Σ25 [11-2](534) symmetrical tilt grain boundary in face-centered cubic iridium by RPBE (remark: not checked against measurements) -> work of separation 3.33 J/m²
face-centred cubic Cu(111) / C / face-centred cubic Cu(111) stack with C at 7.5 × 10¹⁴ cm⁻², listed from the bottom up, close-packed rows parallel, the two leads twinned by DFT-r2SCAN (remark: this method missed its lab check; an idealized interface; a lower structure may exist) -> work of separation (at the weakest cut) 2.40 J/m²
Σ21 (541)[-111] symmetric tilt grain boundary in CsCl-type RhAl by DFT-r2SCAN (remark: not checked against measurements) -> work of separation 2.87 J/m²
Σ57 (871)[-111] symmetric tilt grain boundary in fcc Rh by DFT-PBEsol (remark: not checked against measurements; a lower structure may exist; the work of separation may be too high; may not be converged; may depend on the cell's size) -> work of separation 4.49 J/m²
Σ35 (513)[11-2] symmetric tilt grain boundary in CsCl-type RuAl by DFT-r2SCAN (remark: not checked against measurements) -> work of separation 3.62 J/m²
the bcc W(110) / 3.5 F atoms per nm² / bcc W(110) junction, listed from the bottom up, close-packed rows parallel by DFT-r2SCAN (remark: this method missed its lab check; an idealized interface; the parted faces rebuild) -> work of separation (at the weakest cut) 4.67 J/m²
TiSi2(001)/N/TiSi2(001) sandwich structure (C54 TiSi2, 11.9 N atoms per nm²), listed from the bottom up, close-packed rows parallel, with a the shortest axis and c the longest by DFT-PBEsol (remark: the same calculation in r2SCAN missed its lab check; an idealized interface; the parted faces rebuild) -> work of separation (at the weakest cut) 1.92 J/m²
the CsCl-type NiAl(110) / 3.4 F atoms per nm² / CsCl-type NiAl(110) junction, listed from the bottom up, close-packed rows parallel by DFT-r2SCAN (remark: this method missed its lab check; an idealized interface; the parted faces rebuild) -> work of separation (at the weakest cut) 2.98 J/m²